Simulation summary

With WC, we obtain for the neutral Vac_N defect (site 8 of 8) in Ge3Si3N8 (Cc) (28-atom supercell, elemental reference states) (remark: doubtful: it includes the strain energy of another functional's geometry) a formation energy of 4.62 eV. With LDA, we obtain for the neutral Vac_Si defect (site 3 of 5) in Co4NiSi10 (C2/m) (45-atom supercell, elemental reference states) (remark: doubtful: it includes the strain energy of another functional's geometry) a formation energy of 2.79 eV.